DFT results

Task: estimate the r²SCAN+rVV10 result for a free-standing (101) slab of polar orthorhombic (Pca21) Hf$_{0.5}$Zr$_{0.5}$O$_{2}$ with 8 cation layers (polar axis c, Hf and Zr in alternate planes, with 1 NH3 taken up on each face per 37 Å² cell) (remark: not checked against measurements; it may have no barrier to the lower form; only metastable).
Answer: polar displacement at the film center normalized to the bulk value (along the bulk polar direction) 53 %, size of the in-plane polar shift between the cation and anion sublattices in the middle of the film 0.161 Å and mid-slab polar offset of cations from anions in the direction of the positive surface 0.057 Å

Task: estimate the r²SCAN+rVV10 result for a free-standing (101) slab of polar orthorhombic (Pca21) ZrO$_{2}$ with 7 cation layers (polar axis c, bare) (remark: not checked against measurements; it may have no barrier to the lower form; only metastable).
Answer: polar displacement at the film center normalized to the bulk value (along the bulk polar direction) 57 %, size of the in-plane polar shift between the cation and anion sublattices in the middle of the film 0.172 Å and mid-slab polar offset of cations from anions in the direction of the positive surface 0.067 Å